First-principles data

When Ta_Hf in ordered Hf0.5Zr0.5O2 (Pc) (polar orthorhombic phase, Hf and Zr in alternate (001) planes, charge 0, spin 1/2, about C1 symmetry, nucleus: Zr with 7 O at 2.04 to 2.26 Å, 3.46 Å from the atom with the most spin) is calculated with DD-PBE0 on HSE06 geometries (remark: hardly checked against measurements for such a metal; the isotropic part is numerically unsure by about 3 MHz; the isotropic part lacks core polarization), the isotropic ⁹¹Zr HFCC is -7.77 MHz. We ran hybrid DFT (HSE06) on C on O's site next to Ga on Zr's site in monoclinic ZrO2 (P21/c) (charge +2, spin 1/2, on the O site with 3 Zr at a mean 2.09 Å, about C1 symmetry, nucleus: Zr with 6 O at 2.02 to 2.28 Å and 1 C at 2.68 Å, 2.68 Å from the atom with the most spin) (remark: the isotropic part is numerically unsure by about 3 MHz; the isotropic part lacks core polarization) and found that its isotropic ⁹¹Zr HFCC is -0.23 MHz. We ran PBEsol on HSE06 geometries on the Zr_In–Va_In center in bixbyite indium sesquioxide (charge -1, spin 1/2, on the In site with 6 O at a mean 2.18 Å and the In site with 6 O at a mean 2.19 Å, about C1 symmetry, nucleus: Zr with 6 O at 1.97 to 2.26 Å, part of the defect, 5.37 Å from the atom with the most spin) (remark: this charge is never the stable one; the isotropic part is numerically unsure by about 3 MHz; the isotropic part lacks core polarization) and found that its isotropic ⁹¹Zr HFCC is 0.23 MHz. When the Zr_Hf–Zr_Hf center in monoclinic hafnium dioxide (charge -1, spin 1/2, about C1 symmetry, nucleus: Zr with 7 O at 2.09 to 2.30 Å, part of the defect and with the most spin) is calculated with PBEsol on HSE06 geometries (remark: hardly checked against measurements for such a metal; much of the isotropic part may be the PAW potential's error; the isotropic part is numerically unsure by about 3 MHz; the orbital term is left out, and may be large; the isotropic part lacks core polarization), the isotropic ⁹¹Zr HFCC is 34.1 MHz.